Calculated properties

Ac2NI2Cl (Ibam) (at 600 K) was studied in r²SCAN+rVV10, where its ω at 50% κ_ph accumulation (100 nm grains) equals 50 cm-1 and its ω at 90% κ_ph accumulation (100 nm grains) equals 381 cm-1.
Within r2SCAN, cubic perovskite caesium calcium fluoride (Pm-3m) (at 300 K) is found to have an upper cut-off frequency enclosing 50% of the integrated spectral thermal conductivity κ(ω) of 183 cm-1 and an upper cut-off frequency enclosing 90% of the integrated spectral thermal conductivity κ(ω) of 278 cm-1.
TaAlMg2N4 (Pmn21) was studied in r2SCAN (remark: without LO-TO splitting), where its maximum zone-center phonon frequency (no LO-TO splitting) equals 848 cm-1.
BaKPS4 (Pnma) was studied in HSE06, where its high-frequency dielectric constant ε_∞ equals 3.73, its optical refractive index equals 1.93, its refractive index anisotropy (Δn) equals 0.064, its reflectance R (hν < E_g) equals 0.101 and its electronic polarizability equals 21.8 Å³ per formula unit.